Sr6HfO8 (space group Fm-3m, no. 225) | an estimate of Ce³⁺'s light (r2SCAN+U ΔSCF and a learned potential's force constants, scaled to measurement) | est. Ce(III) 5d-to-4f transition energy in emission: 2.39 eV
La5Te7 (space group P-1), (11-1) surface | r2SCAN+rVV10 | specific surface energy: 0.53 J/m²